formula, space group, theory, remark, spin polarisation of a current along its best direction [%], largest altermagnetic splitting [eV], mean altermagnetic splitting [eV]
tetragonal AlReO4, I4_1md, r2SCAN, not an altermagnet, 0.00, 0.00, 0.000